First-principles data

Within r²SCAN, neutral antisite Sb on the Al sublattice in AlInAsSb (space group No. 115) (supercell of 32 atoms) (remark: doubtful) is found to have a net magnetic moment of the simulation cell (spin only) of 0.222 Bohr magnetons and a maximum spin magnetic moment on a single atom of 0.038 Bohr magnetons.
A Cs dopant on a Ba site in CaBa2F6 (space group No. 71) (site fraction 1/8) was studied in r2SCAN+D3(BJ)-ATM, where its net magnetic moment of the simulation cell (spin only) equals 1 Bohr magnetons and its maximum spin magnetic moment on a single atom equals 0.152 Bohr magnetons.
Within PBEsol, a neutral K vacancy in KH4MnO2Cl3 (space group P-1) (44-atom cell) is found to have a net magnetic moment of the simulation cell (spin only) of 19 Bohr magnetons and a maximum spin magnetic moment on a single atom of 4.061 Bohr magnetons.
Within r²SCAN, an Al dopant on a vanadium site in palmierite-type V2Sr3O8 (25% Al doping) is found to have a net magnetic moment of the simulation cell (spin only) of 2 Bohr magnetons.